At the rev-vdW-DF2 level, SnGeO3 (P-31m, #162) shows a strong-absorption edge at α = 10 × 10⁴ cm⁻¹ of 1.422 eV, a reflectance at 589 nm of 19.00 %, a refractive index n (λ = 589 nm) of 2.505, an extinction coefficient κ (λ = 589 nm) of 0.293, a refractive index n (λ = 193 nm) of 2.079 and an extinction coefficient κ (λ = 193 nm) of 1.088. At the HSE06 level, Hf2ZrNi4Sb4 (hafnium zirconium nickel antimonide) (I-42m, #121) (remark: doubtful: it includes the strain energy of another functional's geometry) shows a formation energy of -0.8 eV atom⁻¹. At the BEEF-vdW level, Pt2Pd3Si4 (platinum palladium silicide) (P3m1, #156) shows a N(E) within ~0.2 eV of EF of 0.385 states/eV per atom. According to HSE06, CoNi4Al5 intermetallic (P3m1, #156) (remark: doubtful: it includes the strain energy of another functional's geometry) has a formation energy of -0.2 eV atom⁻¹. At the mBEEF level, LaMnSbO6 (P312) (+2% biaxial strain in the (0001) plane, other dimensions held) shows a largest local spin magnetic moment μ_spin of 2.840 Bohr magnetons. According to r2SCAN, Al4CN2S (I-42m) has a formation energy of -1.1 eV atom⁻¹. According to HSE06, Cr3Mo3Ge2 (chromium molybdenum germanide) (R32, #155) has a volume of 13 Å^3/atom. According to AM05, Mg5RhCu intermetallic (P4/mmm, #123) (lattice fixed to that of Mg5RhAg) has a bulk modulus B of 50 GPa. According to LDA, a 2D sheet of tantalum disulfide (TaS2) has a N(E) within ~0.2 eV of EF of 0.565 states/eV per atom. At the HSE06 level, cadmium oxide (CdO) (Fm-3m, #225) (+2% (001) biaxial strain) (remark: doubtful) shows a calculated Eg (direct) of 2.008 eV. In experiments on unstrained CdO (rock salt, Fm-3m), the smallest direct gap is 2.3 eV. At the PBEsol level, Ba4Sn2SO7 (C2/m, #12) shows an effective mass of electrons of 0.44 mₑ. At the EV93 level, WHf3S4Se4 (Cm, #8) (ordered, space group Cm, 50% unlike pairs) (remark: doubtful: a label or description may not fit the structure that was computed) shows a N(E) within ~0.4 eV of EF of 0.386 states/eV per atom. According to PBEsol, RaSr2Hg6As6 (radium strontium mercury arsenide) (P-31m, #162) has a minimum optical phonon frequency ω_min at the Γ point (imaginary modes negative) of 34.00 cm⁻¹. At the LDA level, FeOBr (P2/c) shows a largest local spin magnetic moment μ_spin of 3.160 Bohr magnetons. At the r2SCAN level, BaMgSn2O6 (barium magnesium tin oxide) (R3, #146) shows a calculated Eg (direct) of 2.707 eV. According to PET-OMAD-S+D3(BJ) (machine-learned potential), HfSnSe4 (hafnium tin selenide) (P-3m1, #164) has a volume of 23 Å^3/atom. According to HISS, N-niobium pentoxide (C2/m, #12) (-2% (001) biaxial strain) has a calculated Eg (direct) of 4.492 eV, an elastic strain energy of 16.04 meV per atom and an average of the two in-plane principal stresses (tension taken as positive) of -9.339 GPa. Measurements on unstrained Nb2O5 (orthorhombic, Pbam) find a band gap of 3.5 eV. At the r2SCAN level, Sc3CrN (scandium chromium nitride) (Pm-3m, #221) (remark: not the ground state) shows a formation energy of -0.8 eV atom⁻¹. At the r²SCAN+D4 level, CBrN (I4mm) shows an effective mass of electrons of 0.74 mₑ. At the MACE-MPA-0 (machine-learned potential) level, AgCu2AlTe4 (silver copper aluminum telluride) (I-42m, #121) shows a formation energy of -0.2 eV atom⁻¹. According to r2SCAN, NiTi2S4 (nickel titanium sulfide) (C2/m, #12) (pressurized to 2 GPa) has a N(E) within ~0.2 eV of EF of 0.291 states/eV per atom. At the PBEsol level, EuSrTi2O6 (europium strontium titanium oxide) (I-42m, #121) (+1.5% (001) biaxial strain) shows a cell length a of 5.538 angstrom, a unit cell dimension c of 7.763 angstrom, a crystal density of 6.016 g/cc, a nearest-neighbor distance averaged over all atoms of 2.081 angstrom, a distance from europium to the closest atom in its first coordination shell of 2.533 angstrom and a maximum distance from Eu to its first-shell neighbors of 2.991 angstrom. At the SOGGA level, BaAu2P2 (barium gold phosphide) (I4/mmm, #139) (lattice fixed to that of BaCu2P2) shows a N(E) within ~0.2 eV of EF of 0.409 states/eV per atom. At the PBEsol level, Mg2SnCdS4 (magnesium tin cadmium sulfide) (C2/m, #12) shows an effective mass of electrons of 0.32 mₑ. According to PBEsol, BaC2 (C2/c) has a volume of 23 Å^3/atom. According to LDA, Hf3Ga2 intermetallic (P4/mbm, #127) has a volume of 18 Å^3/atom. At the optB86b-vdW level, ordered In0.75Al0.25Sb0.5As0.5 (P3m1, #156) shows a formation energy of -0.1 eV atom⁻¹. At the LDA level, ZrNi3Ge2Si2 (Pm, #6) (remark: doubtful: it includes the strain energy of another functional's geometry) shows a formation energy of -0.4 eV atom⁻¹. At the PBEsol+DMFT level, Fe3Si (Fm-3m) (-4.5% uniaxial strain along [111], other dimensions held) shows a largest lasting magnetic moment of any d shell in the paramagnetic regime of 2.231 Bohr magnetons and a largest instantaneous d-shell magnetic moment of 2.531 Bohr magnetons. At the optPBE-vdW level, LaCO (C2/m, #12) (remark: doubtful) shows an effective mass of electrons of 1.57 mₑ. At the MACE-MPA-0 (machine-learned potential) level, Mg2TiPN4 (Fmm2, #42) shows a formation energy of -1.0 eV atom⁻¹. According to LDA, Sn3Te4 (tin telluride) (R-3m, #166) (lattice fixed to that of Pt3Te4) has a calculated electronic band gap of 0.0 eV.